DFT results

DFT (PBE) predicts that Al5GaAs2P4 (Cm) has a mean distance from As to its 6 nearest neighbours of 2.627 Å and a mean distance from P to its 6 nearest neighbours of 2.562 Å.

EAM (force field) predicts that Au4Pd (C2/m) has a bulk modulus of 172 GPa.

r2SCAN+D3(BJ) gives a nanosheet of Bi2O2BrCl (Imma) (1L) a mean distance to the nearest neighbour of 2.584 Å, a height between the outermost atoms of 5.778 Å, a lattice constant a of 5.482 Å and a lattice constant b of 5.482 Å.

DFT (PBEsol) gives a (0 0 1)-oriented body-centered tetragonal In surface (10.8 Å thick film) a work function of 4.06 eV. In the lab, In (tetragonal, In type, I4/mmm) shows a work function of 4.08 eV.